Relaxed structures from a DFT study of these cases:
- the reaction Al(NH3)* + NH3(g) → Al(NH3)2* at a top Al atom (originally bonded to 5 F) on amorphous AlF3
- the reaction Al(NH3)2* + 3 F* → Al vacancy + AlF3(NH3)2(g) at a top Al atom (originally bonded to 5 F) on amorphous AlF3
- the reaction Al* + 3 F* → Al vacancy + AlF3(g) at a top Al atom (originally bonded to 5 F) on amorphous AlF3
- the reaction Al* + 3 F* + 2 NH3(g) → Al vacancy + AlF3(NH3)2(g) at a top Al atom (originally bonded to 5 F) on amorphous AlF3
- a top Al atom (originally bonded to 5 F) carrying 1 NH3 on amorphous AlF3
- a top Al atom (originally bonded to 5 F) carrying 2 NH3 on amorphous AlF3

They can include metastable forms and reference structures, such as a clean host or a free molecule. Learned potentials proposed many of the starting structures, and made any amorphous part.

A slab (Al26F78H6N2), relaxed in r2SCAN+rVV10 with the first 46 atoms held:
112
Lattice="11.8 0 0 0 11.8 0 0 0 30" pbc="T T F"
F 4.232 4.825 6
F 7.532 1.779 6.13
F 10.342 5.325 6.443
F 2.016 9.974 6.829
F 7.903 9.888 6.899
Al 4.697 4.267 7.444
F 6.122 3.341 7.53
Al 11.364 5.458 7.707
F 3.71 11.646 7.723
Al 7.35 1.844 7.753
F 1.009 4.67 7.779
F 11.747 7.155 7.963
F 8.115 0.281 8.149
F 3.412 3.431 8.271
Al 2.283 10.611 8.316
F 5.844 1.202 8.478
F 8.47 3.032 8.482
Al 7.776 10.323 8.475
F 5.192 5.487 8.572
F 8.336 5.902 8.649
F 10.634 9.55 8.709
F 6.002 10.549 8.81
F 1.229 0.101 8.916
F 10.462 4.67 9.047
F 7.917 8.578 9.028
F 1.334 9.37 9.172
Al 4.735 11.797 9.189
F 10.519 0.716 9.45
Al 11.653 8.364 9.37
F 3.644 1.397 9.634
Al 8.75 4.389 9.651
F 3.485 10.546 9.693
F 10.215 7.314 9.765
F 1.349 2.265 10.023
F 6.98 4.283 10.031
F 1.316 7.132 9.981
Al 8.42 7.184 9.966
Al 3.026 3.008 10.056
Al 0.193 0.911 10.197
F 8.186 10.702 10.195
F 4.612 3.821 10.345
F 2.213 4.594 10.252
F 6.625 6.798 10.317
F 7.722 1.379 10.414
Al 5.566 5.362 10.387
F 4.015 6.357 10.532
F 5.32 0.193 10.876
F 8.834 5.688 10.902
F 9.274 3.341 11.025
Al 2.279 6.211 11.136
F 11.509 8.992 11.088
F 0.582 11.412 11.331
Al 8.437 0.196 11.368
F 11.226 1.895 11.509
F 8.612 8.2 11.451
F 3.264 2.489 11.794
F 9.962 11.134 11.776
F 0.732 5.843 11.973
F 5.236 9.771 12.035
F 5.87 5.054 12.153
F 2.486 7.545 12.32
F 3.088 5.122 12.424
Al 11.442 10.191 12.39
F 7.11 11.57 12.476
F 8.983 1.372 12.602
Al 10.048 2.779 12.566
F 10.999 4.232 12.641
F 5.317 7.331 12.64
Al 5.291 11.475 12.591
F 3.439 11.708 12.565
F 10.21 6.756 12.829
F 1.4 1.727 13.018
F 7.708 6.577 13.08
F 1.154 9.499 13.059
Al 8.886 7.955 13.235
Al 3.202 1.557 13.315
F 10.193 9.256 13.269
F 5.008 1.31 13.419
F 7.332 9.016 13.404
Al 11.53 5.741 13.482
Al 5.529 8.846 13.586
Al 6.125 6.047 13.65
F 8.915 3.52 13.823
F 11.647 11.408 13.78
F 10.995 2.086 13.988
F 0.531 7.221 14.044
Al 2.061 8.21 14.026
F 3.782 8.836 13.981
Al 2.973 4.936 14.114
F 1.236 4.699 14.224
F 5.486 10.599 14.181
F 3.241 3.161 14.255
Al 0.594 1.028 14.448
F 4.699 5.19 14.395
F 7.057 4.929 14.671
F 2.786 6.574 14.708
F 2.418 0.754 14.759
F 5.938 7.492 14.823
F 10.657 5.331 14.908
F 8.99 7.775 14.932
Al 8.441 4.034 15.467
F 1.773 8.921 15.511
H 8.744 6.496 15.926
F 0.249 1.208 16.065
H 10.274 2.28 16.067
F 7.404 2.958 16.219
H 10.845 3.778 16.27
N 10.009 3.211 16.382
N 8.59 5.676 16.55
H 7.73 5.854 17.061
H 9.353 5.707 17.217
H 9.814 3.108 17.374

A slab (Al26F78H6N2), relaxed in r2SCAN+rVV10 with the first 46 atoms held:
112
Lattice="11.8 0 0 0 11.8 0 0 0 30" pbc="T T F"
F 4.232 4.825 6
F 7.532 1.779 6.13
F 10.342 5.325 6.443
F 2.016 9.974 6.829
F 7.903 9.888 6.899
Al 4.697 4.267 7.444
F 6.122 3.341 7.53
Al 11.364 5.458 7.707
F 3.71 11.646 7.723
Al 7.35 1.844 7.753
F 1.009 4.67 7.779
F 11.747 7.155 7.963
F 8.115 0.281 8.149
F 3.412 3.431 8.271
Al 2.283 10.611 8.316
F 5.844 1.202 8.478
F 8.47 3.032 8.482
Al 7.776 10.323 8.475
F 5.192 5.487 8.572
F 8.336 5.902 8.649
F 10.634 9.55 8.709
F 6.002 10.549 8.81
F 1.229 0.101 8.916
F 10.462 4.67 9.047
F 7.917 8.578 9.028
F 1.334 9.37 9.172
Al 4.735 11.797 9.189
F 10.519 0.716 9.45
Al 11.653 8.364 9.37
F 3.644 1.397 9.634
Al 8.75 4.389 9.651
F 3.485 10.546 9.693
F 10.215 7.314 9.765
F 1.349 2.265 10.023
F 6.98 4.283 10.031
F 1.316 7.132 9.981
Al 8.42 7.184 9.966
Al 3.026 3.008 10.056
Al 0.193 0.911 10.197
F 8.186 10.702 10.195
F 4.612 3.821 10.345
F 2.213 4.594 10.252
F 6.625 6.798 10.317
F 7.722 1.379 10.414
Al 5.566 5.362 10.387
F 4.015 6.357 10.532
F 5.32 0.191 10.875
F 8.837 5.688 10.901
F 9.278 3.337 11.019
Al 2.278 6.209 11.135
F 11.512 8.992 11.088
F 0.589 11.409 11.331
Al 8.433 0.194 11.368
F 8.619 8.231 11.428
F 11.227 1.886 11.511
F 3.265 2.495 11.795
F 9.968 11.135 11.763
F 0.722 5.852 11.968
F 5.212 9.766 12.035
F 5.879 5.057 12.158
F 2.468 7.533 12.337
F 3.07 5.117 12.433
Al 11.438 10.194 12.386
F 7.102 11.566 12.473
F 8.985 1.359 12.601
Al 10.043 2.768 12.564
F 11.021 4.216 12.618
Al 5.284 11.472 12.589
F 3.433 11.709 12.552
F 5.292 7.321 12.657
F 10.209 6.786 12.792
F 1.401 1.729 13.014
F 7.694 6.623 13.012
F 1.128 9.473 13.08
Al 8.868 7.985 13.211
Al 3.199 1.554 13.309
F 10.182 9.273 13.264
F 5 1.307 13.42
Al 11.49 5.737 13.447
F 7.313 9.035 13.385
Al 5.508 8.843 13.587
Al 6.153 6.05 13.664
F 8.942 3.512 13.802
F 11.652 11.407 13.778
F 11.001 2.084 13.991
Al 2.042 8.192 14.042
F 3.757 8.834 13.993
Al 2.97 4.932 14.124
F 0.498 7.176 14.088
F 1.2 4.718 14.249
F 5.467 10.598 14.179
F 3.217 3.162 14.263
Al 0.596 1.029 14.442
F 4.719 5.173 14.396
F 2.42 0.743 14.748
F 7.192 5.061 14.701
F 2.788 6.563 14.721
F 10.422 5.301 14.8
F 5.94 7.512 14.825
F 8.979 7.796 14.905
Al 8.739 4.248 15.443
F 1.742 8.884 15.533
F 0.28 1.23 16.064
H 10.555 2.472 16.119
H 8.718 6.661 16.091
F 7.707 3.147 16.21
N 10.219 3.358 16.496
H 11.056 3.912 16.642
N 8.638 5.805 16.671
H 7.734 5.824 17.131
H 9.826 3.121 17.402
H 9.349 5.877 17.39

A slab (Al26F78H6N2), relaxed in r2SCAN+rVV10 with the first 46 atoms held:
112
Lattice="11.8 0 0 0 11.8 0 0 0 30" pbc="T T F"
F 4.232 4.825 6
F 7.532 1.779 6.13
F 10.342 5.325 6.443
F 2.016 9.974 6.829
F 7.903 9.888 6.899
Al 4.697 4.267 7.444
F 6.122 3.341 7.53
Al 11.364 5.458 7.707
F 3.71 11.646 7.723
Al 7.35 1.844 7.753
F 1.009 4.67 7.779
F 11.747 7.155 7.963
F 8.115 0.281 8.149
F 3.412 3.431 8.271
Al 2.283 10.611 8.316
F 5.844 1.202 8.478
F 8.47 3.032 8.482
Al 7.776 10.323 8.475
F 5.192 5.487 8.572
F 8.336 5.902 8.649
F 10.634 9.55 8.709
F 6.002 10.549 8.81
F 1.229 0.101 8.916
F 10.462 4.67 9.047
F 7.917 8.578 9.028
F 1.334 9.37 9.172
Al 4.735 11.797 9.189
F 10.519 0.716 9.45
Al 11.653 8.364 9.37
F 3.644 1.397 9.634
Al 8.75 4.389 9.651
F 3.485 10.546 9.693
F 10.215 7.314 9.765
F 1.349 2.265 10.023
F 6.98 4.283 10.031
F 1.316 7.132 9.981
Al 8.42 7.184 9.966
Al 3.026 3.008 10.056
Al 0.193 0.911 10.197
F 8.186 10.702 10.195
F 4.612 3.821 10.345
F 2.213 4.594 10.252
F 6.625 6.798 10.317
F 7.722 1.379 10.414
Al 5.566 5.362 10.387
F 4.015 6.357 10.532
F 5.311 0.187 10.879
F 9.33 3.307 10.929
F 8.838 5.69 10.9
Al 2.294 6.213 11.124
F 11.509 8.981 11.116
F 0.575 11.397 11.335
Al 8.435 0.189 11.363
F 8.627 8.266 11.407
F 11.226 1.864 11.527
F 3.252 2.484 11.8
F 9.941 11.049 11.781
F 0.739 5.852 11.932
F 5.241 9.766 12.059
F 5.88 5.081 12.179
F 2.466 7.546 12.333
F 3.099 5.129 12.431
Al 11.425 10.199 12.412
F 7.095 11.565 12.473
F 9.024 1.296 12.585
Al 9.98 2.797 12.551
F 11.056 4.203 12.598
Al 5.279 11.485 12.594
F 3.422 11.706 12.555
F 10.225 6.786 12.745
F 5.292 7.338 12.69
F 7.679 6.635 12.933
F 1.366 1.809 13.058
Al 8.872 7.953 13.148
F 1.108 9.481 13.128
Al 3.159 1.548 13.322
F 4.977 1.303 13.438
Al 11.523 5.711 13.385
F 10.173 9.221 13.352
F 8.796 3.568 13.515
F 7.384 9.016 13.458
Al 5.506 8.86 13.618
Al 6.183 6.078 13.709
F 11.625 11.448 13.784
F 10.919 2.136 14.022
Al 2.049 8.185 14.04
F 3.733 8.876 14.005
Al 3.008 4.928 14.119
F 0.501 7.162 14.059
F 1.23 4.733 14.22
F 5.485 10.606 14.195
F 3.246 3.168 14.274
F 4.774 5.162 14.422
Al 0.512 1.113 14.468
F 2.38 0.743 14.741
F 2.824 6.564 14.703
F 10.465 5.4 14.774
F 5.921 7.581 14.847
F 7.326 5.386 14.897
F 8.965 7.465 14.886
H 8.846 3.55 15.317
F 1.685 8.779 15.568
Al 8.942 5.918 15.873
F 0.277 1.313 16.095
N 9.009 3.966 16.247
H 11.157 7.27 16.382
H 9.872 3.558 16.592
H 8.255 3.683 16.863
N 10.51 6.722 16.949
F 7.957 6.366 17.171
H 11.082 6.061 17.465
H 10.093 7.345 17.633

A slab (Al26F78H6N2), relaxed in r2SCAN+rVV10 with the first 46 atoms held:
112
Lattice="11.8 0 0 0 11.8 0 0 0 30" pbc="T T F"
F 4.232 4.825 6
F 7.532 1.779 6.13
F 10.342 5.325 6.443
F 2.016 9.974 6.829
F 7.903 9.888 6.899
Al 4.697 4.267 7.444
F 6.122 3.341 7.53
Al 11.364 5.458 7.707
F 3.71 11.646 7.723
Al 7.35 1.844 7.753
F 1.009 4.67 7.779
F 11.747 7.155 7.963
F 8.115 0.281 8.149
F 3.412 3.431 8.271
Al 2.283 10.611 8.316
F 5.844 1.202 8.478
F 8.47 3.032 8.482
Al 7.776 10.323 8.475
F 5.192 5.487 8.572
F 8.336 5.902 8.649
F 10.634 9.55 8.709
F 6.002 10.549 8.81
F 1.229 0.101 8.916
F 10.462 4.67 9.047
F 7.917 8.578 9.028
F 1.334 9.37 9.172
Al 4.735 11.797 9.189
F 10.519 0.716 9.45
Al 11.653 8.364 9.37
F 3.644 1.397 9.634
Al 8.75 4.389 9.651
F 3.485 10.546 9.693
F 10.215 7.314 9.765
F 1.349 2.265 10.023
F 6.98 4.283 10.031
F 1.316 7.132 9.981
Al 8.42 7.184 9.966
Al 3.026 3.008 10.056
Al 0.193 0.911 10.197
F 8.186 10.702 10.195
F 4.612 3.821 10.345
F 2.213 4.594 10.252
F 6.625 6.798 10.317
F 7.722 1.379 10.414
Al 5.566 5.362 10.387
F 4.015 6.357 10.532
F 5.316 0.121 10.882
F 8.827 5.693 10.902
F 9.321 3.336 10.962
Al 2.292 6.218 11.131
F 11.504 8.979 11.107
F 0.566 11.402 11.331
Al 8.449 0.195 11.365
F 11.216 1.895 11.516
F 8.578 8.189 11.467
F 3.231 2.48 11.791
F 9.943 11.057 11.793
F 0.748 5.839 11.932
F 5.878 5.071 12.147
F 2.527 7.55 12.321
F 5.364 9.705 12.259
F 3.103 5.118 12.423
Al 11.437 10.189 12.415
F 7.121 11.568 12.476
F 9.015 1.328 12.584
Al 9.984 2.816 12.585
Al 5.303 11.475 12.615
F 3.448 11.674 12.564
F 11.045 4.23 12.692
F 10.251 6.741 12.793
F 1.353 1.73 13.029
F 7.773 6.472 13.105
F 1.148 9.502 13.085
Al 8.908 7.9 13.204
Al 3.149 1.521 13.309
F 5.433 7.287 13.342
F 10.195 9.191 13.329
F 4.974 1.349 13.376
Al 11.599 5.736 13.436
F 8.793 3.609 13.564
F 7.467 8.933 13.612
Al 6.252 5.795 13.706
F 11.609 11.419 13.791
F 10.927 2.12 14.023
F 0.582 7.21 14.006
Al 2.105 8.228 14.04
F 3.749 8.969 14.016
Al 5.571 9.001 13.974
Al 2.998 4.907 14.114
F 1.238 4.748 14.222
F 3.169 3.13 14.26
F 5.517 10.8 14.284
F 4.758 4.986 14.378
Al 0.516 1.074 14.474
F 2.381 0.718 14.737
F 2.897 6.558 14.676
F 10.673 5.504 14.941
F 9.153 7.473 14.964
F 7.009 5.427 15.166
H 8.882 3.865 15.309
F 5.903 8.433 15.545
F 1.746 8.842 15.549
F 0.272 1.266 16.096
Al 9.412 6.137 16.132
N 8.996 4.219 16.276
H 7.217 7.471 16.546
H 9.782 3.717 16.682
H 8.158 3.954 16.779
N 7.864 6.934 17.137
F 10.486 6.484 17.353
H 7.283 6.281 17.652
H 8.256 7.576 17.821

A slab (Al26F78H6N2), relaxed in r2SCAN+rVV10 with the first 46 atoms held:
112
Lattice="11.8 0 0 0 11.8 0 0 0 30" pbc="T T F"
F 4.232 4.825 6
F 7.532 1.779 6.13
F 10.342 5.325 6.443
F 2.016 9.974 6.829
F 7.903 9.888 6.899
Al 4.697 4.267 7.444
F 6.122 3.341 7.53
Al 11.364 5.458 7.707
F 3.71 11.646 7.723
Al 7.35 1.844 7.753
F 1.009 4.67 7.779
F 11.747 7.155 7.963
F 8.115 0.281 8.149
F 3.412 3.431 8.271
Al 2.283 10.611 8.316
F 5.844 1.202 8.478
F 8.47 3.032 8.482
Al 7.776 10.323 8.475
F 5.192 5.487 8.572
F 8.336 5.902 8.649
F 10.634 9.55 8.709
F 6.002 10.549 8.81
F 1.229 0.101 8.916
F 10.462 4.67 9.047
F 7.917 8.578 9.028
F 1.334 9.37 9.172
Al 4.735 11.797 9.189
F 10.519 0.716 9.45
Al 11.653 8.364 9.37
F 3.644 1.397 9.634
Al 8.75 4.389 9.651
F 3.485 10.546 9.693
F 10.215 7.314 9.765
F 1.349 2.265 10.023
F 6.98 4.283 10.031
F 1.316 7.132 9.981
Al 8.42 7.184 9.966
Al 3.026 3.008 10.056
Al 0.193 0.911 10.197
F 8.186 10.702 10.195
F 4.612 3.821 10.345
F 2.213 4.594 10.252
F 6.625 6.798 10.317
F 7.722 1.379 10.414
Al 5.566 5.362 10.387
F 4.015 6.357 10.532
F 5.338 0.246 10.862
F 9.353 3.328 10.939
F 8.811 5.694 10.916
F 11.509 8.95 11.11
Al 2.302 6.192 11.155
Al 8.478 0.214 11.347
F 0.574 11.375 11.292
F 11.232 1.884 11.525
F 8.524 8.1 11.54
F 9.946 11.031 11.734
F 3.237 2.478 11.768
F 0.716 5.914 11.929
F 5.376 9.884 12.026
F 5.861 5.157 12.151
F 2.488 7.652 12.2
Al 11.428 10.204 12.353
F 5.398 7.522 12.517
F 7.152 11.613 12.478
F 9.082 1.296 12.586
Al 9.984 2.83 12.606
F 3.079 5.218 12.585
Al 5.342 11.597 12.585
F 3.488 11.722 12.598
F 11.058 4.238 12.694
F 10.188 6.693 12.858
F 1.374 1.642 12.99
F 1.152 9.558 13.066
Al 3.171 1.586 13.32
Al 8.897 7.87 13.276
F 10.197 9.194 13.297
F 5.025 1.382 13.401
Al 11.608 5.726 13.433
F 8.796 3.616 13.513
F 7.674 6.45 13.489
Al 5.952 6.228 13.56
Al 5.557 8.996 13.576
F 7.434 8.964 13.566
F 11.565 11.408 13.719
F 3.781 9.043 13.829
Al 2.148 8.27 13.878
F 0.53 7.317 14.007
F 11.007 2.148 14.056
F 3.257 3.165 14.152
F 1.188 4.836 14.188
F 5.568 10.689 14.196
Al 2.998 4.947 14.417
F 4.897 5.195 14.443
Al 0.522 1.032 14.456
F 2.923 6.77 14.52
F 2.396 0.815 14.782
F 5.758 7.615 14.774
F 9.273 7.673 15.022
F 10.782 5.701 15.056
F 1.854 8.92 15.45
H 10.466 9.65 15.709
H 0.246 9.274 15.973
F 0.17 0.773 16.054
F 2.84 4.8 16.093
Al 10.651 7.127 16.137
N 11.08 9.063 16.266
H 1.104 5.805 16.569
H 1.371 7.398 16.639
N 0.671 6.686 16.865
H 10.986 9.392 17.225
F 9.77 6.782 17.495
H 0.612 6.632 17.879

A slab (Al26F78H6N2), relaxed in r2SCAN+rVV10 with the first 46 atoms held:
112
Lattice="11.8 0 0 0 11.8 0 0 0 30" pbc="T T F"
F 4.232 4.825 6
F 7.532 1.779 6.13
F 10.342 5.325 6.443
F 2.016 9.974 6.829
F 7.903 9.888 6.899
Al 4.697 4.267 7.444
F 6.122 3.341 7.53
Al 11.364 5.458 7.707
F 3.71 11.646 7.723
Al 7.35 1.844 7.753
F 1.009 4.67 7.779
F 11.747 7.155 7.963
F 8.115 0.281 8.149
F 3.412 3.431 8.271
Al 2.283 10.611 8.316
F 5.844 1.202 8.478
F 8.47 3.032 8.482
Al 7.776 10.323 8.475
F 5.192 5.487 8.572
F 8.336 5.902 8.649
F 10.634 9.55 8.709
F 6.002 10.549 8.81
F 1.229 0.101 8.916
F 10.462 4.67 9.047
F 7.917 8.578 9.028
F 1.334 9.37 9.172
Al 4.735 11.797 9.189
F 10.519 0.716 9.45
Al 11.653 8.364 9.37
F 3.644 1.397 9.634
Al 8.75 4.389 9.651
F 3.485 10.546 9.693
F 10.215 7.314 9.765
F 1.349 2.265 10.023
F 6.98 4.283 10.031
F 1.316 7.132 9.981
Al 8.42 7.184 9.966
Al 3.026 3.008 10.056
Al 0.193 0.911 10.197
F 8.186 10.702 10.195
F 4.612 3.821 10.345
F 2.213 4.594 10.252
F 6.625 6.798 10.317
F 7.722 1.379 10.414
Al 5.566 5.362 10.387
F 4.015 6.357 10.532
F 5.312 0.197 10.882
F 9.281 3.306 10.948
F 8.83 5.68 10.913
F 11.476 9.015 11.091
Al 2.293 6.204 11.191
F 0.569 11.422 11.336
Al 8.418 0.198 11.372
F 11.218 1.892 11.495
F 8.575 8.164 11.479
F 3.24 2.444 11.757
F 9.941 11.158 11.786
F 0.664 5.916 11.892
F 5.247 9.792 12.042
F 5.905 5.074 12.161
F 2.435 7.627 12.278
Al 11.423 10.22 12.392
Al 10.045 2.803 12.472
F 10.973 4.273 12.543
F 7.102 11.584 12.489
F 8.961 1.407 12.604
F 2.967 5.184 12.593
F 5.344 7.361 12.634
Al 5.262 11.494 12.598
F 3.411 11.706 12.597
F 10.163 6.739 12.873
F 1.333 1.743 13.004
F 1.108 9.544 13.071
F 7.722 6.526 13.226
Al 3.146 1.574 13.31
Al 8.868 7.983 13.253
F 10.161 9.274 13.266
F 4.99 1.303 13.425
Al 11.57 5.751 13.395
F 7.331 9.011 13.429
F 8.823 3.696 13.554
Al 5.501 8.869 13.594
Al 6.055 6.06 13.672
F 11.572 11.479 13.778
F 10.909 2.203 13.963
F 0.448 7.244 14.047
Al 2.038 8.238 14.013
F 3.763 8.912 13.953
F 3.222 3.122 14.136
F 1.061 4.767 14.178
F 5.504 10.618 14.194
F 4.716 5.213 14.388
Al 0.52 1.106 14.455
Al 2.893 4.93 14.453
F 2.769 6.712 14.622
F 2.303 0.778 14.773
F 7.084 4.906 14.831
F 10.428 5.214 14.813
F 5.911 7.52 14.837
F 9.021 7.813 14.963
Al 8.802 4.598 15.078
F 1.712 8.995 15.473
H 8.535 2.163 15.642
F 0.035 1.336 16.037
H 10.066 2.578 15.975
N 9.093 2.907 16.061
F 2.811 4.616 16.099
H 8.765 6.752 16.144
N 8.711 5.822 16.62
H 8.877 2.902 17.054
H 7.852 5.809 17.162
H 9.499 5.793 17.26
